Computed values

compound	space group	case	functional	theoretical band gap Eg [eV]
tetragonal Y5PdCu4	#123	(101) surface plane, 10.1 Å thick film	HSE06 hybrid DFT	0.00
NbPtSi	Pnma	(010) surface, 7.6 Å film	HSE06 hybrid DFT	0.00
monoclinic Hf2VS4Te2	#12	-	BEEF-vdW	0.00
Zr2I4BrCl	Pm	-	DFT-LDA	0.19